{"compound": "AlN (wurtzite), B content 8.33% of cation sites", "system": "stress-free, single Al₄₄B₄N₄₈ special quasirandom structure, collective polarization reversal through the hexagonal-BN-like intermediate", "method": "HSE06 on r2SCAN+rVV10 geometries", "calculated band gap (at the transition state) [eV]": 4.40}
{"compound": "AlN (wurtzite), Mg content 16.7% and Zr content 16.7% of cation sites", "system": "(0001) thin film under -2% biaxial strain, one quasirandom Al₃₂Mg₈Zr₈N₄₈ supercell", "method": "r2SCAN", "remark": "the same calculation in HSE06 missed its lab check", "calculated band gap (counting any defect levels) [eV]": 2.45}